DFT results

* (11-20) copper hydride surface (space group P63mc), 8.5 Å thick layer: LDA (remark: doubtful: it includes the strain energy of another functional's geometry) E_surf 0.62 J m⁻²
* (100) K3InBr4 surface (space group I4/mmm), 6.5 Å thick layer: MACE-MPA-0 (machine-learned potential) E_surf 0.09 J m⁻²